When SrRbCl3 (R-3, rhombohedral) is calculated with HSE06, the enthalpy of formation is -2.4 eV per atom.
We ran HSE06 on Tb3GaO6 (Cmc21) and found that its enthalpy of formation is -3.3 eV per atom.
When Hf5Ge3O (P6_3/mcm, hexagonal) (without spin polarization) is calculated with r2SCAN, the enthalpy of formation is -1.2 eV per atom.
We ran r2SCAN on Sn3PtBa (I4mm, tetragonal) and found that its enthalpy of formation is -0.7 eV per atom.
We ran r2SCAN+rVV10 on CuPbAgTe3 (P2_1/m, monoclinic) and found that its enthalpy of formation is -0.1 eV per atom.
We ran r2SCAN+rVV10 on NdH2Br (R-3m, rhombohedral) and found that its enthalpy of formation is -1.2 eV per atom.
When In15Ge16ReTe48 (C2) is calculated with r2SCAN+rVV10, the enthalpy of formation is -0.2 eV per atom.
We ran PBEsol on AlNi2Sc (Fm-3m, cubic) and found that its enthalpy of formation is -0.6 eV per atom.
We ran r2SCAN on Cu9Mg2Y (P6_3/mmc, hexagonal) and found that its enthalpy of formation is -0.2 eV per atom.
When CaCu5-type Fe5Gd is calculated with r2SCAN, the enthalpy of formation is 0.0 eV per atom.
We ran r2SCAN+rVV10 on ZnCd2CaTe4 (I-4, tetragonal) and found that its enthalpy of formation is -0.8 eV per atom.
When RhNbP (Pnma, orthorhombic) is calculated with r2SCAN, the enthalpy of formation is -1.0 eV per atom.
We ran r2SCAN+rVV10 on Li4MgAl (Immm) and found that its enthalpy of formation is -0.1 eV per atom.
When VZrO4 (P2/c, monoclinic) is calculated with r2SCANh, the enthalpy of formation is -3.2 eV per atom.
We ran PBEsol on La6Ir2Cu (P-31m) and found that its enthalpy of formation is -0.3 eV per atom.
When TiNiSi-type SnPtLa (Pnma, orthorhombic) is calculated with PBEsol, the enthalpy of formation is -1.1 eV per atom.
When Ni4Sc5Ge6 (Immm, orthorhombic) is calculated with r2SCAN+rVV10, the enthalpy of formation is -0.8 eV per atom.
We ran PBEsol on Sn2Rh3Tb (P-3m1, trigonal) and found that its enthalpy of formation is -0.7 eV per atom.
We ran r2SCAN on Mg5Sr (P6_3/mmc, hexagonal) and found that its enthalpy of formation is 0.0 eV per atom.
When CdLaCsS3 (Cmcm, orthorhombic) is calculated with r2SCAN+rVV10, the enthalpy of formation is -1.7 eV per atom.
We ran r2SCAN+rVV10 on MgCu2SiSeS3 (Cm, monoclinic) and found that its enthalpy of formation is -0.8 eV per atom.
We ran r2SCAN on Hf3N4 (Cmcm, orthorhombic) and found that its enthalpy of formation is -1.9 eV per atom.
We ran r2SCAN on Al4Ag4La3 (Immm, orthorhombic) and found that its enthalpy of formation is -0.4 eV per atom.
We ran r2SCAN on AlNbRu2 (Fm-3m, cubic) and found that its enthalpy of formation is -0.7 eV per atom.